Calculated properties

## silver zinc indium telluride AgZn2InTe4 (I-42m), neutral V_Zn center
r²SCAN results
change of the net moment by a vacancy: 0.00 μB

## Ag2 Mg1 S4 Si1 (I-42m), neutral V_S center
HSE06 results
change of the net moment by a vacancy: 0.00 μB

## Gd-Pd-Tl compound Gd3Pd2Tl3 (P-62m), neutral V_Pd center
r²SCAN results
change of the net moment by a vacancy: 0.00 μB

## lanthanum yttrium oxide La3YO6 (R-3), neutral V_La center
r²SCAN results
change of the net moment by a vacancy: 1 μB

## chalcopyrite AgAlS2 (I-42d), neutral V_Ag center
r2SCAN+rVV10 results
change of the net moment by a vacancy: 0.00 μB

## Zn2GeSe4 (I-42m), neutral Zn vacancy
r2SCAN+rVV10 results
change of the net moment by a vacancy: 1.99 μB

## chromium uranium oxide Cr2UO6 (P-31m), neutral V_O center
r2SCAN+U results
change of the net moment by a vacancy: 0.00 μB

## CdGeO3 ilmenite, neutral V_O center
HSE06 results
change of the net moment by a vacancy: 0.00 μB

## La2CuO4 (Cmce), neutral O vacancy
r²SCAN results
change of the net moment by a vacancy: 0.00 μB

## CuCd2GaTe4 (I-4), neutral Te vacancy
r²SCAN results
change of the net moment by a vacancy: 0.00 μB

## yttrium silver sulfide Y3AgS (Pnma), neutral V_Ag center
r²SCAN results
change of the net moment by a vacancy: 0.00 μB

## barium vanadium oxide Ba2V2O7 (P-1), neutral Vac_V center
r2SCAN+U results
change of the net moment by a vacancy: 1 μB

## O6 Si2 Ti1 (C2/c), neutral V_O center
r²SCAN results
change of the net moment by a vacancy: 0.00 μB

## palladium vanadium oxide PdV2O6 (C2/c), neutral Vac_O center
r²SCAN results
change of the net moment by a vacancy: 0.00 μB

## NaAgBi (P4/nmm), neutral Bi vacancy
r2SCAN+rVV10 results
change of the net moment by a vacancy: 0.00 μB

## nickel palladium telluride NiPdTe (Pnma), neutral V_Ni center
r²SCAN results
change of the net moment by a vacancy: 0.00 μB